r2SCAN meta-GGA gives Ba2HFI2 (P-4m2) (+1.6% uniaxial strain along [110]) a volume per atom of 29.3 Å^3/atom.